Simulation summary

Q: What does HSE06 give for a neutral oxygen interstitial in Mo6MnTe6 (C2/m, no. 12) (vs. pure elements, 26 atoms/cell) (remark: not the ground state; doubtful: it includes the strain energy of another functional's geometry)?
A: The formation energy is 0.01 eV.

Q: What does r2SCAN+D3(BJ) give for a neutral native selenium interstitial in ScSb3Se3Te3 (Cm, no. 8) (vs. pure elements, 30 atoms/cell)?
A: The formation energy is 1.39 eV.

Task: estimate the MACE-MPA-0 (machine-learned potential) result for a neutral oxygen interstitial in Ru4Rh5 (I4/mmm, no. 139) (supercell size: 27 atoms, chemical potential limit: Rh-rich).
Answer: formation energy 1.52 eV

Task: estimate the SevenNet-l3i5+D3(BJ) (machine-learned potential) result for a neutral indium-on-antimony antisite defect in ordered InAs0.5Sb0.5 (Pmc21, no. 26) (vs. pure elements, 32 atoms/cell).
Answer: formation energy 1.04 eV

Q: What does HSE06 give for a neutral carbon-site vacancy (site 2 of 6) in Ta3MoSi2C6 (P3m1, no. 156) (vs. pure elements, 48 atoms/cell) (remark: doubtful: it includes the strain energy of another functional's geometry)?
A: The formation energy is 0.98 eV.

Q: What does r2SCAN give for a neutral Mo vacancy in Ti3Mo2Cu (P4/mmm) (24-atom cell, from the pure elements)?
A: The formation energy is 1.92 eV.

Task: estimate the r2SCAN+SOC result for a neutral vanadium-site vacancy in Hf2NbVN4 (Cm, no. 8) (vs. pure elements, 32 atoms/cell) (remark: doubtful: it includes the strain energy of another functional's geometry).
Answer: formation energy 0.73 eV

Task: estimate the WC result for a neutral sulfur-on-lead antisite defect (site 1 of 2) in PbSnSSe (Cm, no. 8) (vs. pure elements, 36 atoms/cell) (remark: doubtful: it includes the strain energy of another functional's geometry).
Answer: formation energy 2.53 eV